Calculated properties

With LDA on r²SCAN+rVV10 geometries, we obtain for a free-standing (101) film of 6 cation layers cut from tetragonal (P42/nmc) HfO2 (indexed on a 3.6 × 3.6 × 5.2 Å cell, bare, doped with 2 La for Hf and 1 O vacancy per 45 Å² cell, dopants in the second cation layer) (remark: not checked against measurements; the doped film is only metastable) an energy of solution of lanthanum from hexagonal La2O3, forming monoclinic HfO2 of -0.455 eV per La and a vacuum-level offset of the doped film minus that of the undoped film (dopant-side face relative to the opposite face) of -1.25 eV.
With r²SCAN+rVV10, we obtain for a free-standing (-111) film of 6 cation layers cut from monoclinic (P21/c) Hf0.5Zr0.5O2 (Hf and Zr in alternate planes, bare, doped with 2 La for Hf and 1 O vacancy per 44 Å² cell, dopants in the outermost cation layer) (remark: not checked against measurements) an energy of solution of lanthanum from hexagonal La2O3, forming monoclinic HfO2 of -0.511 eV per La and a vacuum-level offset of the doped film minus that of the undoped film (dopant-side face relative to the opposite face) of -1.59 eV.